First-principles data

Within r2SCAN, Al5HLi2 in I-4m2 is found to have a formation energy from the elements of -0.1 eV per atom.

BiInSe3 in R3m was studied in HSE06+D3, where its formation energy from the elements equals -0.5 eV per atom.

Within optB86b-vdW, GeTe in Imm2 is found to have a formation energy from the elements of -0.1 eV per atom. As measured, GeTe (R3m) has a formation enthalpy of -7.8 kcal/mol (298 K).

Within PBEsol, ZnZr3 in P4/mmm is found to have a formation energy from the elements of -0.1 eV per atom.

Within r2SCAN+rVV10, Ba2Na2Pt in P63/mmc (spin-paired calculation) is found to have a formation energy from the elements of -0.3 eV per atom.

CIY in C2/m was studied in PBEsol, where its formation energy from the elements equals -0.9 eV per atom.

Rb2SrBeI6 in Pnma was studied in r2SCAN, where its formation energy from the elements equals -1.5 eV per atom.

Nb2Zr in P-3m1 was studied in r2SCAN, where its formation energy from the elements equals 0.1 eV per atom.

Ag2Sn2Sr in I4/mmm was studied in r2SCAN+rVV10, where its formation energy from the elements equals -0.4 eV per atom.

B4GaMo2Sc in P-6m2 was studied in r2SCAN, where its formation energy from the elements equals -0.6 eV per atom.

NaTaO2 in R3m was studied in r2SCAN, where its formation energy from the elements equals -2.4 eV per atom.

Within r2SCAN, Ga2NbTi3 in P-3m1 is found to have a formation energy from the elements of -0.5 eV per atom.

Within r2SCAN, HfLi2Rb2Se4 in P42/mcm is found to have a formation energy from the elements of -1.5 eV per atom.

BrMnSbTe2 in P3m1 was studied in r2SCAN+rVV10, where its formation energy from the elements equals -0.5 eV per atom.

MgPdSnY in F-43m was studied in r2SCAN, where its formation energy from the elements equals -0.6 eV per atom.

AsCuMg in F-43m was studied in r2SCAN, where its formation energy from the elements equals -0.4 eV per atom.